Calculated properties

AgRhTi4, slab model of the (110) surface, ~8 Å thick, outermost Rh replaced by Au | PBEsol | density of states within about 0.2 eV of the Fermi energy: 0.875 states/eV per atom | near-EF spin polarization: 14.39 % | maximum local spin moment: 0.870 μ_B
ZnCaO2 (Pnma), (001) facet, 10.7 Å thick | HISS | theoretical Eg (direct): 4.332 eV
LaAcS4 (Cm) | PBEsol | minimum optical phonon frequency ω_min at the Γ point (imaginary modes negative): 63.85 cm^-1
SbTe (P-3m1), As incorporated on the Sb sublattice (site 1 of 3), 1-in-24 replacement | HSE06+D3(BJ) (remark: doubtful: it includes the strain energy of another functional's geometry) | energy of substitution: 0.43 eV
Al4Ir5Ta (P4/mmm) | r2SCAN+SOC | density of states within about 0.4 eV of the Fermi energy: 0.202 states/eV per atom
AuLa5 (P4/mmm), (110) facet, 10.5 Å thick | PBEsol | E_vac − EF: 2.94 eV
3C-SiC (F-43m), V substituting for Si, 1 in 27 | TASK | total spin magnetic moment of the cell: 1 μ_B | maximum local spin moment: 1.081 μ_B
H2CdO2 (Cm), Ag incorporated on the Cd sublattice, 1-in-6 replacement | HSE06 | energy of substitution: 3.01 eV
InCuPd2Sc4 (R-3m) | PBEsol | density of states within about 0.4 eV of the Fermi energy: 0.780 states/eV per atom
Nb5BaO8 (P4/m), neutral Nb vacancy (5-fold site), 28-atom host supercell, chemical potentials taken from the elemental phases | HSE06 (remark: doubtful: it includes the strain energy of another functional's geometry) | formation enthalpy: 3.84 eV
NiPdCo (P3m1), Au incorporated on the Pd sublattice (site 1 of 4), doped with 8.33% gold | BEEF-vdW | density of states within about 0.4 eV of the Fermi energy: 1.224 states/eV per atom | near-EF spin polarization: -65.69 % | total spin magnetic moment of the cell: 31.94 μ_B | maximum local spin moment: 1.833 μ_B
CdO (Pm-3n) | r2SCAN | median optical excitation energy: 3.413 eV